Simulation summary

Crystal	Symmetry	Method	Volume per atom [A^3/atom]
RuCuAl<sub>2</sub>	Fm-3m, #225	DFT (PBEsol)	13
Sr<sub>4</sub>ZnO<sub>5</sub>	I4, #79	r2SCAN meta-GGA	16
Sb<sub>2</sub>GaN<sub>2</sub>As	P3m1, #156	PET-OMat-S (machine-learned potential)	20
ZnAlInTiO<sub>6</sub>	R3, #146	DFT (PBEsol)	10